Simulation summary

PBEsol predicts that ordered InSb0.2P0.2As0.6 in P1 has a density of 5.477 g/cm³, a mean NN distance of 2.615 Å, an average distance between P and its 4 nearest neighbours of 2.564 Å and an average distance between Sb and its 4 nearest neighbours of 2.797 Å. PBEsol predicts that ordered GeTe0.75Se0.25 in R3m has a ΔEf of -0.1 eV/atom. PBEsol predicts that a neutral missing chlorine atom (V_Cl) in vacancy-ordered double perovskite rubidium hexachloroplatinate in Fm-3m (36-atom cell, from the pure elements) has a formation energy E_f of 1.8 eV. r2SCAN+rVV10 gives the neutral tellurium self-interstitial (Te_i) in hafnium ditelluride (HfTe2) in P-3m1 (27-atom cell, Hf-rich) (remark: doubtful: it includes the strain energy of another functional's geometry) a formation energy E_f of 5.4 eV. PBEsol gives a (001)-oriented slab of nickel (Ni) (about 9 Å thick, with Ru for the outermost Ni) a work function Φ of 5.3 eV. rev-vdW-DF2 gives cerium tritelluride (CeTe3) in Cmcm a N(E) within ~0.2 eV of EF of 1.846 states/eV per atom, a degree of spin polarisation around EF of 83.79 % and a largest local magnetic moment (spin contribution) of 0.725 μ_B. PBE gives neutral tellurium on the iridium site (Te_Ir) in pyrite-type iridium ditelluride (24-atom cell) an average outward movement of the atoms coordinating the defect site of 0.234 Å and a largest displacement of a host atom of 0.235 Å. r2SCAN gives a neutral missing tantalum atom (V_Ta) (next to 4 Ge, 2 Si and 6 Ta) in ordered TaSi0.5Ge0.5 in Pmm2 (32-atom cell) a N(E) within ~0.4 eV of EF of 0.467 states/eV per atom.